Calculated properties

amorphous In-Zn oxide (In:Zn = 1:5), Zn atom (bonded to 4 O; 3.99 Å from the defect) at an O vacancy holding one H (charge +1; as H on metal; the missing O was bonded to 4 Zn; nearest metals Zn at 1.9 Å, Zn at 2.0 Å, Zn at 2.1 Å, Zn at 3.1 Å and Zn at 3.1 Å); r2SCAN (remark: not checked against measurements; a learned potential made the glass; without the cell's charged background, about 0.2 eV higher per unit of positive charge; with the core hole its sign may differ); initial-state Zn 1s core-level binding energy shift relative to the Zn average in the defect-free film: 0.32 eV; initial-state chemical shift of the Zn 1s XPS binding energy from the same atom's defect-free value: -0.05 eV